{"formula": "CuCo5", "sg": "Cmmm", "case": "+2.25% biaxial strain in the (100) plane", "xc": "MEAM (force field)", "energy relative to the unstrained cell [meV/atom]": 8.852, "mean in-plane stress, positive in tension [GPa]": 4.476}
{"formula": "HfFe4Pd", "sg": "F-43m", "xc": "DFT (LDA)", "formation energy [eV/atom]": -0.3}